Compound; Symmetry; Functional; Result
In3S4; Fd-3m; r2SCAN; "spin polarisation of the current, negative for the minority spin 0.00 %; lowest plasma frequency of any direction 3.55 eV; highest plasma frequency of any direction 3.55 eV; resistivity times mean free path 23.8 10⁻¹⁶ Ω m²; resistivity times mean free path, along the best axis 23.8 10⁻¹⁶ Ω m²; resistivity times mean free path, along the worst axis 23.8 10⁻¹⁶ Ω m²"
YAu8Al4; I4/mmm; r2SCAN; "spin polarisation of the current, negative for the minority spin 0.00 %; lowest plasma frequency of any direction 4.62 eV; highest plasma frequency of any direction 5.92 eV; resistivity times mean free path 14.3 10⁻¹⁶ Ω m²; resistivity times mean free path, along the best axis 11.1 10⁻¹⁶ Ω m²; resistivity times mean free path, along the worst axis 16.8 10⁻¹⁶ Ω m²"
LaNi2Ge2; C2/c; r2SCAN; "spin polarisation of the current, negative for the minority spin 0.00 %; lowest plasma frequency of any direction 2.98 eV; highest plasma frequency of any direction 3.39 eV; resistivity times mean free path 16.5 10⁻¹⁶ Ω m²; resistivity times mean free path, along the best axis 15.3 10⁻¹⁶ Ω m²; resistivity times mean free path, along the worst axis 18.5 10⁻¹⁶ Ω m²"
Li4CdIn3; Im-3m; r2SCAN+rVV10; "spin polarisation of the current, negative for the minority spin 0.00 %; root-mean-square Fermi velocity 11.99 10⁵ m/s; lowest plasma frequency of any direction 7.39 eV; resistivity times mean free path 11.1 10⁻¹⁶ Ω m²; resistivity times mean free path, along the best axis 11.1 10⁻¹⁶ Ω m²; resistivity times mean free path, along the worst axis 11.1 10⁻¹⁶ Ω m²"